## TaVSn [Imma], on the lattice of TaVGa
HSE06 hybrid DFT results
lowest zone-centre optic mode frequency (negative when imaginary): 63.74 cm^-1